According to PBEsol, the SrRuAlO₆ (112̄0) surface [P312, no. 149] (5.0 Å thick) has an ionization energy of 6.32 eV.
At the HSE06 level, Hg substituting for Cu in BaCu2O2 [I41/amd] (1 in 12) shows a computed largest energy gap near the Fermi level of 1.011 eV, a computed energy separation between the highest filled and lowest empty states of 1.011 eV, a M_tot per cell of 1 Bohr magnetons and a maximum local spin moment of 0.197 Bohr magnetons.
At the r²SCAN level, the Cu₂ZrF₈ (101) surface [I422, no. 97] (14.1 Å thick) shows an ionization energy of 8.47 eV.
At the HSE06 level, Zn-site Li (Li_Zn) (site 2 of 2) in ordered Cd₀.₂Hg₀.₄Zn₀.₄Te [P1, no. 1] (1 of 6 replaced) shows a computed largest energy gap near the Fermi level of 0.927 eV and a computed energy separation between the highest filled and lowest empty states of 0.000 eV.
At the HSE06 level, a free-standing 2D crystal of MgBi₂Te₄ shows an ionization energy of 5.52 eV.
At the HISS level, the HfNiAuAl (101̄0) surface [P3̄m1, no. 164] (7.3 Å thick) (remark: doubtful: it includes the strain energy of another functional's geometry) shows a surface energy σ of 2.32 J/m².
At the r²SCAN level, the AuAsO₄ (100) surface [I4̄, no. 82] (12.1 Å thick) shows a conduction band minimum below the vacuum level of 6.21 eV.
According to PBEsol, the CoCr₂Se₄ (110) surface [C2/m, no. 12] (10.2 Å thick) (remark: doubtful) has a net spin moment of 0.72 μB per atom.
According to HSE06, the Na₂Li₂SrP₂ (112̄0) surface [R3̄m, no. 166] (11.1 Å thick) has an avg. NN distance rNN of 2.685 angstrom, a z_max − z_min of the slab's atomic positions of 9.453 angstrom and a shortest interatomic contact of 2.393 angstrom.
At the HSE06 level, the (101) surface of L10 AuCu [P4/mmm] (15.5 Å film) shows a computed E_gap of 0.00 eV.
According to r²SCAN, neutral interstitial Zr (Zrᵢ) in ZrGaAl [Pnma, no. 62] (pure-element reservoirs, 24-atom supercell) has a formation energy E_f of 6.37 eV.
According to r²SCAN, a neutral missing Cl atom (v_Cl) (site 2 of 2) in ordered MnClBr₀.₅I₀.₅ [Cm, no. 8] (supercell size: 24 atoms) has a M_tot per cell of 1 Bohr magnetons and a maximum local spin moment of 4.579 Bohr magnetons.
At the r²SCAN level, the (001) surface of LiPF6 [Fm-3m] (14.6 Å film) shows a computed smallest valence-to-conduction band gap at the same k-point of 8.744 eV.
At the PBEsol level, the (101) surface of Y3CuZn2 [P4/mmm] (6.6 Å film) shows a surface energy σ of 1.35 J/m².
At the r²SCAN level, Ga-site Au (Au_Ga) (site 1 of 3) in ordered LaIn₀.₅Ga₂Al₁.₅ [P4̄m2, no. 115] (1 of 12 replaced) shows a length of lattice vector a of 4.495 angstrom, a unit-cell parameter c of 10.59 angstrom, an average distance from the dopant site to its 4 nearest neighbors of 2.545 angstrom and a per-atom volume change ΔV/V0 of -0.229 %.
According to TM, the RhCu₂Al₃ (101) surface [P4/mmm, no. 123] (11.4 Å thick) has a D(E) averaged from about 0.2 eV below to about 0.2 eV above EF of 0.318 states/eV per atom.
According to HISS, Au-site Ag (Ag_Au) in AuCu₅Zn₂ [Pbam, no. 55] (1 of 4 replaced) has a D(E) averaged from about 0.4 eV below to about 0.4 eV above EF of 0.208 states/eV per atom.
According to PBEsol, Zn substituting for In in InNbO4 [Pnc2] (1 in 4) (remark: doubtful: the moment doesn't fit the electron count, so bands are partly filled on this k-mesh) has a M_tot per cell of 0.875 Bohr magnetons and a maximum local spin moment of 0.121 Bohr magnetons.
At the PBEsol level, LaScNiP₂ [P6₃mc, no. 186] shows a stiffness matrix element C33 of 190.1 GPa, a stiffness matrix element C44 of 83.45 GPa, a νH of 0.245, a longitudinal sound velocity vl (polycrystalline) of 6.181 km/s, a vt (polycrystal) of 3.593 km/s and a Debye temperature derived from elastic moduli of 449.5 K.
At the r²SCAN level, F substituting for O in NaBa2O6I [I4/mmm] (1 in 18) shows a M_tot per cell of 1.001 Bohr magnetons and a maximum local spin moment of 0.192 Bohr magnetons.
At the optB88-vdW+U level, Cu-site Sb (Sb_Cu) in copper molybdate-III (1 of 4 replaced) (remark: not the ground state) shows a M_tot per cell of 0.000 Bohr magnetons and a maximum local spin moment of 0.000 Bohr magnetons.
According to rev-vdW-DF2, S-site Cl (Cl_S) in NiAs-type niobium monosulfide (1 of 18 replaced) has a D(E) averaged from about 0.4 eV below to about 0.4 eV above EF of 0.641 states/eV per atom.
According to r²SCAN, the SrPtAl₂Si (100) surface [I4mm, no. 107] (8.4 Å thick) has a D(E) averaged from about 0.2 eV below to about 0.2 eV above EF of 0.294 states/eV per atom.
At the optPBE-vdW level, Rh-site Sb (Sb_Rh) in Ca₃CoRhO₆ [R3̄c, no. 167] (1 of 4 replaced) shows a M_tot per cell of 14 Bohr magnetons and a maximum local spin moment of 2.642 Bohr magnetons.